rhombohedral ordered PbSe0.8Te0.2 in R-3m (+2% biaxial strain in the (0001) plane, other dimensions held) was studied in PBEsol, where its wavenumber of the lowest-lying optical phonon at the Brillouin zone centre (negative if imaginary) equals 15.81 cm-1.

Li6NO5I in F-43m was studied in LDA, where its ΔHf equals -1.65 eV per atom.

Within PBEsol, trigonal HfNbN2 in P-3m1 (on the lattice of HfZrN2) is found to have an electrical resistivity at 300 K of 62.4 μΩ-cm.

orthorhombic MnPd3O6 in Cmmm was studied in HISS, where its magnetic moment per atom equals 0.50 μ_B/atom.

Within PET-MAD-S 1.6 (machine-learned potential), trigonal TaTiN in P-3m1 is found to have a bulk elastic modulus of 195 GPa.

Within rVV10, hexagonal SnSTe in P-6m2 is found to have a ΔHf of -0.08 eV per atom.

Within TASK, rhombohedral Na2LiInCl6 in R3 (remark: doubtful) is found to have a harmonic mean of the directional hole effective masses of 5.014 m_e.

monoclinic ordered In0.5Ga0.5S in P21/m was studied in LDA, where its ΔHf equals -0.53 eV per atom.

Within HSE06+D3(BJ), trigonal HfSn2Te6 in P-3m1 is found to have a cell volume per atom of 29.5 A^3/atom.

Within r²SCAN, monoclinic HgN2 in C2/m is found to have a wavenumber of the lowest-lying optical phonon at the Brillouin zone centre (negative if imaginary) of -51.59 cm-1.

Within optB88-vdW, cubic NbV2 in Fd-3m is found to have a bulk elastic modulus of 189 GPa.

Within HSE06, Ba2Ag2S2Se in C2/m (+3% biaxial strain in the (001) plane) is found to have a wavenumber of the lowest-lying optical phonon at the Brillouin zone centre (negative if imaginary) of 38.64 cm-1.